| formula | space group | system | theory | remark | defect formation enthalpy ΔH_f [eV] |
|---|---|---|---|---|---|
| Mo3 S8 W1 | Pmm2, #25 | Moᵢ⁰, 24-atom cell, from the pure elements | SevenNet-0 (machine-learned potential) | doubtful: it includes the strain energy of another functional's geometry | 1.38 |
| La1 Sb2 | Cmce, #64 | V(La)⁰, 24-atom cell, Sb-rich | r2SCAN | doubtful: it includes the strain energy of another functional's geometry | 1.31 |
| α-BeCl2 | Ibam | neutral Be interstitial, 30-atom cell, Be-rich | r²SCAN+D3(BJ) | - | 2.90 |
| Sn4S7Se | P1 | neutral Se-on-Sn antisite (site 3 of 4), 24-atom cell, from the pure elements | SevenNet-l3i5+D3(BJ) (machine-learned potential) | - | 2.50 |
| As1 Ir1 Sc1 | P31m, #157 | Nᵢ⁰, 27-atom cell, from the pure elements | PET-MAD-S 1.6 (machine-learned potential) | - | 0.58 |
| Bi1 Sb1 Te3 | C2/m, #12 | Bi(Sb)⁰, 30-atom cell, from the pure elements | PBE+D3(BJ) | - | -0.26 |
| C6 Y1 | P6₃/mmc, #194 | V(C)⁰, 42-atom cell, C-rich | PET-OMAD-S (machine-learned potential) | - | 2.05 |
| Ge1 Si4 | Cm, #8 | Siᵢ⁰, 30-atom cell, Si-rich | PBE | doubtful: it includes the strain energy of another functional's geometry | 3.79 |
| Ni1 Si2 | I4/mcm, #140 | Cᵢ⁰, under +0.8% of biaxial strain in the (001) plane, 24-atom cell, Si-rich | PET-OMat-S (machine-learned potential) | - | 2.21 |
| Fe1 H6 Sr2 | Fm3̄m, #225 | V(Fe)⁰, 36-atom cell, from the pure elements | PBEsol | doubtful: it includes the strain energy of another functional's geometry | 4.31 |
| zinc-blende InP | F4̄3m, #216 | In(P)⁰, 32-atom cell, In-rich | PBE | - | 2.18 |
| Al1 As3 In2 | I4̄m2, #119 | V(In)⁰, 30-atom cell, from the pure elements | PBEsol | - | 3.36 |
| Bi1 Nb6 Sb1 | Pm3̄, #200 | Nb(Sb)⁰, 32-atom cell, from the pure elements | PBE | - | 1.21 |
| MoGeSi | I4mm | neutral Mo vacancy, 27-atom cell, from the pure elements | PET-OMAD-S (machine-learned potential) | - | 3.16 |
| Ga3Al5As8 | P3m1 | neutral O interstitial, 48-atom cell, from the pure elements | PBE | - | -1.54 |
| Bi3 Se1 Te2 | P3m1, #156 | V(Bi)⁰ (site 2 of 6), 36-atom cell, from the pure elements | PET-OMat-S+D3(BJ) (machine-learned potential) | - | 1.41 |
| In2GaPAs2 | Cm | neutral As vacancy (next to 1 Ga and 3 In), 36-atom cell, from the pure elements | PBEsol | doubtful | 2.19 |
| Br1 Cl5 Na6 | C2/m, #12 | V(Cl)⁰ (site 1 of 3), 36-atom cell, from the pure elements | RPBE | doubtful: it includes the strain energy of another functional's geometry | 4.27 |
| Ga2 In5 P7 | Cm, #8 | V(In)⁰ (site 3 of 3), 28-atom cell, from the pure elements | PET-OMat-S (machine-learned potential) | - | 3.92 |
| Ru3 Ta1 | Pm3̄m, #221 | V(Ta)⁰, 32-atom cell, Ta-rich | PBEsol | - | 4.74 |
| SnSb2Te4 | R-3m | neutral Sn interstitial, 28-atom cell, from the pure elements | LDA | doubtful: it includes the strain energy of another functional's geometry | 1.36 |
| C5 Hf3 Nb1 Ti1 | Cm, #8 | V(C)⁰ (site 4 of 5), 30-atom cell, from the pure elements | optB88-vdW | doubtful: it includes the strain energy of another functional's geometry | 1.58 |
| Ta2W2CN3 | Cmm2 | neutral N vacancy (next to 4 Ta and 2 W), 32-atom cell, from the pure elements | LDA | - | 4.25 |
| Mg1 S2 Se2 Zn3 | P3m1, #156 | Zn(Mg)⁰, 32-atom cell, from the pure elements | r2SCAN | - | 1.36 |